Compound	Symmetry	Theory	Reflectance (450 nm) [%]	Reflectance (550 nm) [%]	Reflectance (633 nm) [%]	Reflectance (650 nm) [%]
tetragonal Nb2Zn	No. 136	DFT-r2SCAN	56	63	66	67
orthorhombic Nb5Rh	No. 65	DFT-r2SCAN	59	67	71	71
W2Ir2PtB5	Imm2	DFT-r2SCAN	50	47	54	55
tetragonal Ca2Cu3AgGa4	No. 115	DFT-r2SCAN	70	78	77	77
rhombohedral Sc2SnN	No. 166	DFT-r2SCAN	45	52	53	53
trigonal Ni2Te	No. 164	r2SCAN+rVV10	50	52	53	53
L12 Pt3In	No. 221	DFT-r2SCAN	60	70	64	63
rhombohedral Mg3Ni2	No. 148	DFT-r2SCAN	62	56	61	62
Hf3TcRu2	P4/mmm	DFT-r2SCAN	49	49	52	52
tetragonal CaMg2Ag3	No. 123	DFT-r2SCAN	82	82	82	82
hexagonal MgAg2Zn9	No. 191	DFT-r2SCAN	82	78	77	76
monoclinic Ce2NbWN6	No. 14	DFT-r2SCAN	38	43	44	44
Hg2CuTi-type Fe2CrGa	-	DFT-r2SCAN	54	53	56	59
tetragonal La2AuO4	No. 139	DFT-r2SCAN	12	6	32	43
tetragonal Y2ZrIn	No. 123	DFT-r2SCAN	46	56	58	59
cubic CaAgZn4	No. 216	DFT-r2SCAN	67	70	72	71
tetragonal TaNb2W	No. 123	DFT-r2SCAN	53	54	55	55
In6Bi	R-3	DFT-r2SCAN	85	84	85	85
RhPdPt	P3m1	DFT-r2SCAN	71	76	78	78
BaCaRhGa	R3m	r2SCAN+rVV10	50	49	54	53
Y3Ir7Zn2	R-3m	DFT-r2SCAN	59	61	68	68
tetragonal MoFeCo6	No. 123	DFT-r2SCAN	64	67	68	69
tetragonal Rh8Zn	No. 139	DFT-r2SCAN	74	77	79	79
tetragonal BiSn4Te3	No. 139	r2SCAN+rVV10	78	73	75	75